{"compound": "SnSe2", "system": "freestanding sheet", "method": "HSE06", "IP [eV]": 6.60}
{"compound": "ordered Sn0.25Ge0.5Si0.25O2", "space_group": "Pm, monoclinic", "system": "ε = -4.5% along [010], all other strain components zero", "method": "rigid-ion Morse (force field)", "energy relative to the unstrained structure [meV atom⁻¹]": 33.48, "uniaxial stress (+ tensile, − compressive) [GPa]": -25.94}
{"compound": "K2BiAsSnS6", "space_group": "P3", "method": "LDA", "me* [m_e]": 0.65}
{"compound": "ThSi", "space_group": "P63/mmc, hexagonal", "system": "+3% axial strain in the [0001] direction", "method": "PET-OMat-S (machine-learned potential)", "remark": "without LO-TO splitting", "highest-frequency Γ mode without LO–TO splitting [cm^-1]": 258}
{"compound": "Mg2GeZnS4", "space_group": "P4mm", "method": "r²SCAN", "DOS near EF (about ±0.2 eV) [states/eV per atom]": 0.034}
{"compound": "ordered Si0.5Ge2.5N4", "space_group": "I-4, tetragonal", "system": "(001) in-plane biaxial strain of -0.75%", "method": "PBE0", "calculated Eg [eV]": 4.48}
{"compound": "InSe", "system": "freestanding sheet", "method": "PBEsol", "lowest zone-centre optic mode frequency (negative when imaginary) [cm^-1]": 65.88}
{"compound": "ordered Sn0.5Ge0.5S", "space_group": "P4mm, tetragonal", "method": "rVV10", "formation energy [eV per atom]": -0.35}
{"compound": "Ti3GeS4O", "space_group": "P-6m2, hexagonal", "system": "in the unit cell of V3GeS4O", "method": "PBEsol", "DOS near EF (about ±0.2 eV) [states/eV per atom]": 0.636}
{"compound": "MoOs2Al", "space_group": "Fm-3m, cubic", "method": "PBEsol", "formation energy [eV per atom]": -0.14}
{"compound": "4H-SiC", "system": "(0001) in-plane biaxial strain of +3.6%", "method": "PBE", "calculated Eg [eV]": 1.93, "measured": "unstrained SiC (4H, P63mc): band gap = 3.2 eV (300 K)"}
{"compound": "InSc3O6", "space_group": "Pm, monoclinic", "system": "4 GPa", "method": "r²SCAN", "me* [m_e]": 0.53}
{"compound": "HfNbO4", "space_group": "P21/c", "method": "r²SCAN", "formation energy [eV per atom]": -3.18}
{"compound": "In2GaYN4", "space_group": "Pm", "system": "at 6 GPa", "method": "HSE06@PBE", "calculated smallest direct gap [eV]": 1.828}
{"compound": "ordered PtGe0.5Si0.5", "space_group": "Pmc21, orthorhombic", "system": "ε = +2.4% along [001], all other strain components zero", "method": "PET-MAD-S 1.6 (machine-learned potential)", "energy relative to the unstrained structure [meV atom⁻¹]": 5.553, "uniaxial stress (+ tensile, − compressive) [GPa]": 4.575}
{"compound": "Sb2Fe2Ga2O9", "space_group": "Pbam, orthorhombic", "method": "r²SCAN", "magnetic moment [μB per atom]": 0.00}
{"compound": "NaLaTa2O6", "space_group": "P4/mmm", "system": "+1% biaxial strain in the (110) plane", "method": "PBE", "DOS near EF (about ±0.2 eV) [states/eV per atom]": 0.266}
{"compound": "WCu5", "space_group": "P6322", "system": "at 12 GPa", "method": "PBE", "DOS near EF (about ±0.4 eV) [states/eV per atom]": 0.640}
{"compound": "Rb4GaTaF12", "space_group": "P-3m1, trigonal", "method": "PBEsol", "calculated smallest direct gap [eV]": 4.279}
{"compound": "CsAuBr2Cl", "space_group": "Cm, monoclinic", "method": "PBEsol", "shortest Cl nearest-neighbour distance [angstrom]": 2.333, "maximum first-shell Cl–neighbour separation r_max [angstrom]": 2.363}
{"compound": "Co3Cu3In2Bi2", "space_group": "Pmm2", "method": "PBEsol", "volumetric mass density [g/cm^3]": 10.05, "mean nearest-neighbour (NN) spacing [angstrom]": 2.479, "lattice constant a [angstrom]": 4.339, "lattice parameter b [angstrom]": 5.109, "cell parameter along the c axis [angstrom]": 7.565, "mean distance between the copper site and the 11 closest atoms [angstrom]": 2.780}
{"compound": "Gd10CoSn3", "space_group": "P63/mmc, hexagonal", "method": "PBE+U", "magnetic moment [μB per atom]": 5.28}
{"compound": "2H-SnS2", "space_group": "P-3m1", "method": "HSE06", "calculated smallest direct gap [eV]": 2.690, "measured": "smallest direct gap = 2.88 eV (CdI2 type, single crystal, forbidden direct transitions, optical absorption)"}
{"compound": "ordered Hf0.6Ti0.4N", "space_group": "R-3m, rhombohedral", "method": "PBEsol", "mean atomic volume [Å³/atom]": 10.6}